Computed values

Q: What does PET-MAD-S 1.6 (machine-learned potential) give for tetragonal GaAlZn2Y (space group P4/nmm, tetragonal) (superlattice with 1/1 periodicity)?
A: The elastic constant C44 is 52.92 GPa, the highest zone-centre vibration of the computed cell is 304.5 cm⁻¹, the Poisson's ratio (Hill average) is 0.252, the longitudinal speed of sound in a polycrystal is 5.064 km/s, the transverse speed of sound in a polycrystal is 2.916 km/s and the elastic Debye temperature is 368.1 K.

Q: What does PET-OMat-S (machine-learned potential) give for tetragonal PdV2 (space group P4/nmm, tetragonal)?
A: The elastic constant C44 is 48.00 GPa, the highest zone-centre vibration of the computed cell is 306.9 cm⁻¹, the Poisson's ratio (Hill average) is 0.382, the longitudinal speed of sound in a polycrystal is 5.332 km/s, the transverse speed of sound in a polycrystal is 2.333 km/s and the elastic Debye temperature is 324.7 K.

Q: What does PBEsol give for NaCuMnTeSe (space group P3m1) (1 + 1 superlattice)?
A: The elastic constant C44 is 15.38 GPa, the highest zone-centre vibration of the computed cell is 225.1 cm⁻¹, the largest spin moment on one atom is 4.108 μB, the Poisson's ratio (Hill average) is 0.306, the longitudinal speed of sound in a polycrystal is 3.415 km/s and the transverse speed of sound in a polycrystal is 1.805 km/s.

Q: What does MACE-MPA-0 (machine-learned potential) give for tetragonal GaCo2Nb2 (space group P4/mbm, tetragonal)?
A: The elastic constant C44 is 79.29 GPa, the highest zone-centre vibration of the computed cell is 293.3 cm⁻¹, the Poisson's ratio (Hill average) is 0.363, the longitudinal speed of sound in a polycrystal is 5.699 km/s, the transverse speed of sound in a polycrystal is 2.645 km/s and the elastic Debye temperature is 363.9 K.

Task: estimate the MACE-MPA-0 (machine-learned potential) result for rhombohedral Co2Ru3Os3Sc4 (space group R-3m, rhombohedral) (superlattice with 1/1 periodicity).
Answer: elastic constant C44 60.73 GPa, Poisson's ratio (Hill average) 0.345, longitudinal speed of sound in a polycrystal 5.352 km/s, transverse speed of sound in a polycrystal 2.602 km/s and elastic Debye temperature 345.5 K

Task: estimate the EAM (force field) result for rhombohedral Ag2AuNi (space group R3m, rhombohedral).
Answer: elastic constant C44 30.21 GPa, highest zone-centre vibration of the computed cell 210.3 cm⁻¹, Poisson's ratio (Hill average) 0.367, longitudinal speed of sound in a polycrystal 3.683 km/s, transverse speed of sound in a polycrystal 1.690 km/s and elastic Debye temperature 226.1 K

Q: What does PET-MAD-S 1.6 (machine-learned potential) give for rhombohedral InCdZn2Ca2Ba (space group R-3m, rhombohedral) (superlattice with 2/2 periodicity)?
A: The elastic constant C44 is 15.55 GPa, the Poisson's ratio (Hill average) is 0.276, the longitudinal speed of sound in a polycrystal is 3.378 km/s, the transverse speed of sound in a polycrystal is 1.880 km/s and the elastic Debye temperature is 200.5 K.

Q: What does SevenNet-0+D3(BJ) (machine-learned potential) give for rhombohedral NbS2H (space group R3m, rhombohedral)?
A: The elastic constant C44 is 5.18 GPa and the Poisson's ratio (Hill average) is 0.394.

Q: What does MACE-MPA-0 (machine-learned potential) give for FeCo4Pd3 (space group I4/mmm)?
A: The elastic constant C44 is 106.7 GPa, the highest zone-centre vibration of the computed cell is 216.4 cm⁻¹, the Poisson's ratio (Hill average) is 0.303, the longitudinal speed of sound in a polycrystal is 5.441 km/s, the transverse speed of sound in a polycrystal is 2.894 km/s and the elastic Debye temperature is 410.0 K.

Task: estimate the PET-OMat-S (machine-learned potential) result for tetragonal GaCr4 (space group I4/m, tetragonal).
Answer: elastic constant C44 107.5 GPa, Poisson's ratio (Hill average) 0.289, longitudinal speed of sound in a polycrystal 6.512 km/s, transverse speed of sound in a polycrystal 3.549 km/s and elastic Debye temperature 514.0 K

Q: What does CHGNet 0.3.0 (machine-learned potential) give for wurtzite MgS?
A: The elastic constant C44 is 16.28 GPa, the Poisson's ratio (Hill average) is 0.353, the longitudinal speed of sound in a polycrystal is 5.483 km/s, the transverse speed of sound in a polycrystal is 2.611 km/s and the elastic Debye temperature is 306.8 K.

Task: estimate the PET-OMat-S (machine-learned potential) result for rhombohedral Cu2PtLa (space group R3m, rhombohedral).
Answer: elastic constant C44 22.76 GPa, highest zone-centre vibration of the computed cell 209.3 cm⁻¹, Poisson's ratio (Hill average) 0.343, longitudinal speed of sound in a polycrystal 3.495 km/s, transverse speed of sound in a polycrystal 1.710 km/s and elastic Debye temperature 211.6 K

Task: estimate the SevenNet-l3i5 (machine-learned potential) result for Zr2Mn2Zn6CuHg (space group R3m) (1 + 1 superlattice).
Answer: elastic constant C44 33.71 GPa, Poisson's ratio (Hill average) 0.325, longitudinal speed of sound in a polycrystal 4.151 km/s, transverse speed of sound in a polycrystal 2.114 km/s and elastic Debye temperature 278.4 K

Q: What does SevenNet-l3i5 (machine-learned potential) give for rhombohedral Sc4CdMgO2 (space group R-3m, rhombohedral) (superlattice with 1/1 periodicity)?
A: The elastic constant C44 is 50.28 GPa, the Poisson's ratio (Hill average) is 0.323, the longitudinal speed of sound in a polycrystal is 6.657 km/s, the transverse speed of sound in a polycrystal is 3.408 km/s and the elastic Debye temperature is 441.4 K.

Q: What does MACE-MPA-0 (machine-learned potential) give for tetragonal Al2Au2Ba (space group P4/nmm, tetragonal)?
A: The elastic constant C44 is 30.73 GPa, the highest zone-centre vibration of the computed cell is 236.5 cm⁻¹, the Poisson's ratio (Hill average) is 0.307, the longitudinal speed of sound in a polycrystal is 3.408 km/s, the transverse speed of sound in a polycrystal is 1.799 km/s and the elastic Debye temperature is 209.6 K.

Q: What does PBEsol give for hexagonal LiSrP (space group P-6m2, hexagonal)?
A: The elastic constant C44 is 21.24 GPa, the Poisson's ratio (Hill average) is 0.217, the longitudinal speed of sound in a polycrystal is 5.251 km/s, the transverse speed of sound in a polycrystal is 3.156 km/s and the elastic Debye temperature is 372.0 K.